AlB2-type tantalum diboride (P6/mmm, hexagonal)
functional: WC
mean density of states in a window of roughly ±0.4 eV centred on EF: 0.326 states/eV per atom